Calculated properties

Task: estimate the PET-OMAD-S (machine-learned potential) result for ordered LaZr0.75Ti0.25Si (I-42m, #121).
Answer: cell volume per atom 23.4 Å³/atom

Task: estimate the PBEsol+DMFT result for the (001) surface of Co2Ni (I41/amd) (10.3 Å film).
Answer: largest persistent d-electron local moment in the paramagnet 1.669 Bohr magnetons and maximum instantaneous local moment of a d shell 1.892 Bohr magnetons

Task: estimate the DFT-LDA result for a two-dimensional crystal of HfSn2S2Se4 (C2/m, #12) (thickness of 2 layers).
Answer: ionization energy 5.96 eV

Task: estimate the r2SCAN meta-GGA result for a neutral copper monovacancy (4-fold site) in Sr2AgCu3P4 (P-4m2, #115) (simulation box of 30 atoms).
Answer: average DOS within approximately ±0.4 eV of the Fermi level 0.378 states/eV per atom

Task: estimate the HSE06 hybrid DFT result for the (001) surface of Fe2Pt2Ni5 (C2/m) (12.5 Å film).
Answer: work function Φ 4.76 eV

Task: estimate the HSEsol result for the (10-10) V3Cr3Ge2 surface (R32, #155) (film 9.4 angstroms in thickness).
Answer: work function Φ 4.22 eV

Q: What does optB88-vdW give for the (010) surface of ZrNb2C3 (Immm) (9.0 Å film)?
A: The average DOS within approximately ±0.2 eV of the Fermi level is 0.254 states/eV per atom.

Q: What does GGA-PBEsol give for Se substituting for Al (site 1 of 2) in SrAl4O7 (C2/c) (1 in 8) (remark: doubtful: the result may have an error that comes from the set-up or the analysis)?
A: The maximum spin magnetic moment on a single atom is 0.218 Bohr magnetons.

Task: estimate the PET-MAD-S 1.6 (machine-learned potential) result for Ti5NbC2As2 (Amm2).
Answer: bulk modulus 153 GPa

Q: What does DFT-LDA give for Zr2TiVTe8 (C2/m, #12)?
A: The average DOS within approximately ±0.4 eV of the Fermi level is 0.534 states/eV per atom, the DOS spin polarization near EF is 35.58 % and the maximum spin magnetic moment on a single atom is 1.358 Bohr magnetons.

Q: What does MS1 give for rhenium incorporated on the titanium sublattice in NiAs-type TiSe (P6_3/mmc, #194) (site fraction 1/18)?
A: The average DOS within approximately ±0.4 eV of the Fermi level is 0.660 states/eV per atom.

Q: What does r²SCAN+D3(BJ) give for oxygen incorporated on the nitrogen sublattice in AlBNP (Pmc2_1, #26) (site fraction 1/8)?
A: The substitution energy is -1.02 eV.

Q: What does DFT-LDA give for WMo2O8 (P-3m1, #164)?
A: The cell volume per atom is 14.7 Å³/atom.

Task: estimate the GGA-PBEsol result for a neutral Fr vacancy in FrNbOBr4 (C2) (35-atom cell, from the pure elements).
Answer: E_form 4.22 eV

Task: estimate the r²SCAN+rVV10 result for the (100) surface of VCoGe (Pnma) (14.9 Å film).
Answer: average DOS within approximately ±0.2 eV of the Fermi level 0.576 states/eV per atom

Task: estimate the EAM (force field) result for CoPt4Cu5 (P-1, #2).
Answer: cell volume per atom 12.4 Å³/atom